First-principles data

| Compound | Case | Functional | Remark | Result |
|---|---|---|---|---|
| clean Mo(110) | ordered monolayer of the phosphonic acid C6H2F5O3P (R-PO(OH)2 → RPO3H* + ½ H2, R = pentafluorophenyl), surface density 4.09 molecules per nm², 2 in each cell | r2SCAN+rVV10 on rev-vdW-DF2 geometries | not checked against measurements | reaction energy per molecule (from the uncoated surface and the gas, negative if favourable) -3.49 eV; work function of the uncoated surface 4.77 eV |
| clean Cu(110) | ordered monolayer of the amine C6H7N (R-NH2 → RNH2*, R = phenyl), surface density 3.19 molecules per nm², 2 in each cell | BEEF-vdW on rev-vdW-DF2 geometries | not checked against measurements; a thicker slab binds a little more weakly | reaction energy per molecule (from the uncoated surface and the gas, negative if favourable) -0.66 eV |
| clean Ir(111) | ordered monolayer of the carboxylic acid C7H5F9O2 (R-COOH → RCOO* + ½ H2, R = 1H,1H,2H,2H-perfluorohexyl), surface density 2.62 molecules per nm², 1 in each cell | BEEF-vdW on rev-vdW-DF2 geometries | not checked against measurements; a thicker slab probably binds a little more strongly | reaction energy per molecule (from the uncoated surface and the gas, negative if favourable) -0.90 eV |
| clean rutile GeO2 (110) surface | ordered monolayer of the sulfonic acid C18H38O3S (R-SO3H → RSO3* + H*, R = octadecyl, H* on a surface anion), surface density 4.2 molecules per nm², 3 in each cell | optB88-vdW on rev-vdW-DF2 geometries | not checked against measurements; sensitive to the slab's thickness; not every molecule is bonded to the surface; protons moved, so the layer isn't quite the equation's product | reaction energy per molecule (from the uncoated surface and the gas, negative if favourable) -4.00 eV |
| 4H-SiC(0001), with one OH on each top Si atom | ordered monolayer of the silanetriol C7H10O3Si (O-H* + R-Si(OH)3 → O-Si(OH)2R* + H2O, R = benzyl), 4.88 molecules per nm², 2 per cell | optB88-vdW on rev-vdW-DF2 geometries | not checked against measurements; on the hexagonally stacked one of this polytype's two terraces; the silanes aren't cross-linked | reaction energy per molecule (from the uncoated surface and the gas, negative if favourable) -0.24 eV |
| clean rutile TiO2 (110) surface | ordered monolayer of the thiol C11H24OS (R-SH → RS* + H*, R = 11-hydroxyundecyl, H* on a surface anion), surface density 5.23 molecules per nm², 2 in each cell | BEEF-vdW on rev-vdW-DF2 geometries | not checked against measurements; sensitive to the slab's thickness; not every molecule is bonded to the surface; protons moved, so the layer isn't quite the equation's product | reaction energy per molecule (from the uncoated surface and the gas, negative if favourable) -1.02 eV |
| bare GaN(10-10) | ordered monolayer of the phosphonic acid C6H7O3P (R-PO(OH)2 → RPO3H* + H*, R = phenyl, H* on a surface anion), 4.06 molecules per nm², 2 per cell | BEEF-vdW on rev-vdW-DF2 geometries | not checked against measurements; protons moved, so the layer isn't quite the equation's product | reaction energy per molecule (from the uncoated surface and the gas, negative if favourable) -4.15 eV |
| clean NiAl(110) | ordered monolayer of the thiol C12H23F3S (R-SH → RS* + ½ H2, R = 12,12,12-trifluorododecyl), surface density 2.89 molecules per nm², 1 in each cell | rev-vdW-DF2 | not checked against measurements | reaction energy per molecule (from the uncoated surface and the gas, negative if favourable) -2.20 eV; reaction energy per area (from the uncoated surface and the gas, negative if favourable) -6.3 eV/nm²; work function of the uncoated surface 4.92 eV |
| Ge(111), with one H on each top Ge atom | ordered monolayer of the alkyne C10H18 (Ge-H* + R-C≡CH → Ge-CH=CHR*, R = octyl), 3.61 molecules per nm², 1 per cell | r2SCAN+rVV10 on rev-vdW-DF2 geometries | not checked against measurements | reaction energy per molecule (from the uncoated surface and the gas, negative if favourable) -2.60 eV |
| unpassivated (0001) face of hexagonal La2O3 | ordered monolayer of the sulfonic acid C8H18O3S (R-SO3H → RSO3* + H*, R = octyl, H* on a surface anion), surface density 2.99 molecules per nm², 2 in each cell | BEEF-vdW on rev-vdW-DF2 geometries | not checked against measurements; includes a rearrangement of the surface | reaction energy per molecule (from the uncoated surface and the gas, negative if favourable) -2.72 eV |
| clean MgO(100) | ordered monolayer of the sulfonic acid C6H6O3S (R-SO3H → RSO3* + H*, R = phenyl, H* on a surface anion), surface density 3.25 molecules per nm², 2 in each cell | optB88-vdW on rev-vdW-DF2 geometries | not checked against measurements | reaction energy per molecule (from the uncoated surface and the gas, negative if favourable) -2.53 eV |
| bare wurtzite ZnO(10-10) | ordered monolayer of the phosphonic acid C2H7O3P (R-PO(OH)2 → RPO3H* + H*, R = ethyl, H* on a surface anion), 2.39 molecules per nm², 2 per cell | r2SCAN+rVV10 on rev-vdW-DF2 geometries | not checked against measurements; protons moved, so the layer isn't quite the equation's product | reaction energy per molecule (from the uncoated surface and the gas, negative if favourable) -3.74 eV |
| bare tetragonal SrTiO3(001), SrO-ended | ordered monolayer of the amine C6H7N (R-NH2 → RNH2*, R = phenyl), surface density 2.2 molecules per nm², 2 in each cell | optB88-vdW on rev-vdW-DF2 geometries | not checked against measurements; protons moved, so the layer isn't quite the equation's product | reaction energy per molecule (from the uncoated surface and the gas, negative if favourable) -1.37 eV |
| clean TiN(100) | ordered monolayer of the thiol C6H5F9S (R-SH → RS* + ½ H2, R = 1H,1H,2H,2H-perfluorohexyl), surface density 2.8 molecules per nm², 1 in each cell | optB88-vdW on rev-vdW-DF2 geometries | not checked against measurements | reaction energy per molecule (from the uncoated surface and the gas, negative if favourable) -1.95 eV |
| clean Pt(111) | ordered monolayer of the carboxylic acid C7H6O2 (R-COOH → RCOO* + ½ H2, R = phenyl), surface density 5 molecules per nm², 2 in each cell | r2SCAN+rVV10 on rev-vdW-DF2 geometries | not checked against measurements | reaction energy per molecule (from the uncoated surface and the gas, negative if favourable) -0.82 eV; work function of the uncoated surface 5.83 eV |
| bare monoclinic ZrO2(001) | ordered monolayer of the alcohol C4H10O (R-OH → RO* + H*, R = butyl, H* on a surface anion), 3.73 molecules per nm², 1 per cell | rev-vdW-DF2 | not checked against measurements; the surface may rebuild to a lower form | reaction energy per molecule (from the uncoated surface and the gas, negative if favourable) -2.21 eV; reaction energy per area (from the uncoated surface and the gas, negative if favourable) -8.2 eV/nm² |
| bare CoSi2(111), ending in a Si-Co-Si trilayer | ordered monolayer of the amine C4H11N (R-NH2 → RNH2*, R = butyl), surface density 4.1 molecules per nm², 2 in each cell | r2SCAN+rVV10 on rev-vdW-DF2 geometries | not checked against measurements; not every molecule is bonded to the surface | reaction energy per molecule (from the uncoated surface and the gas, negative if favourable) -1.14 eV |
| clean Ta(110) | ordered monolayer of the carboxylic acid C13H10O2 (R-COOH → RCOO* + ½ H2, R = biphenyl-4-yl), surface density 4.35 molecules per nm², 2 in each cell | optB88-vdW on rev-vdW-DF2 geometries | not checked against measurements; a carboxylate has bent over, and binds through its carbon too | reaction energy per molecule (from the uncoated surface and the gas, negative if favourable) -4.21 eV |
| bare RuAl(110) | ordered monolayer of the amine C4H11N (R-NH2 → RNH2*, R = butyl), 5.32 molecules per nm², 2 per cell | rev-vdW-DF2 | not checked against measurements; r2SCAN+rVV10's magnetism here may be an artefact | reaction energy per molecule (from the uncoated surface and the gas, negative if favourable) -1.16 eV; reaction energy per area (from the uncoated surface and the gas, negative if favourable) -6.2 eV/nm²; work function of the uncoated surface 4.94 eV |
| clean AlN(10-10) | ordered monolayer of the phosphonic acid C6H7O3P (R-PO(OH)2 → RPO3H* + H*, R = phenyl, H* on a surface anion), surface density 4.32 molecules per nm², 2 in each cell | rev-vdW-DF2 | not checked against measurements; protons moved, so the layer isn't quite the equation's product; the molecules pull a cation off the surface, and may etch it | reaction energy per molecule (from the uncoated surface and the gas, negative if favourable) -5.86 eV; reaction energy per area (from the uncoated surface and the gas, negative if favourable) -25.3 eV/nm² |
| unpassivated (010) face of β-Ga2O3 | ordered monolayer of the carboxylic acid C9H18O2 (R-COOH → RCOO* + H*, R = octyl, H* on a surface anion), surface density 1.46 molecules per nm², 1 in each cell | BEEF-vdW on rev-vdW-DF2 geometries | not checked against measurements; the uncoated surface has a lower, rebuilt form | reaction energy per molecule (from the uncoated surface and the gas, negative if favourable) -3.43 eV |
| hydroxylated monoclinic HfO2(001), with 7.6 bridging OH per nm² | ordered monolayer of the aminosilane C10H17NSi (O-H* + R-SiMe2(NMe2) → O-SiMe2R* + HNMe2, R = phenyl), 2.53 molecules per nm², 2 per cell | r2SCAN+rVV10 on rev-vdW-DF2 geometries | not checked against measurements | reaction energy per molecule (from the uncoated surface and the gas, negative if favourable) -1.02 eV |
| clean Ru(0001) | ordered monolayer of the sulfonic acid C6H6O3S (R-SO3H → RSO3* + ½ H2, R = phenyl), surface density 3.17 molecules per nm², 1 in each cell | rev-vdW-DF2 | not checked against measurements | reaction energy per molecule (from the uncoated surface and the gas, negative if favourable) -1.98 eV; reaction energy per area (from the uncoated surface and the gas, negative if favourable) -6.3 eV/nm²; work function of the uncoated surface 5.35 eV |
| clean Al(111) | ordered monolayer of the carboxylic acid C12H24O3 (R-COOH → RCOO* + ½ H2, R = 11-hydroxyundecyl), surface density 4.84 molecules per nm², 1 in each cell | rev-vdW-DF2 | not checked against measurements; a thicker slab binds a little more weakly | reaction energy per molecule (from the uncoated surface and the gas, negative if favourable) -2.68 eV; reaction energy per area (from the uncoated surface and the gas, negative if favourable) -13.0 eV/nm² |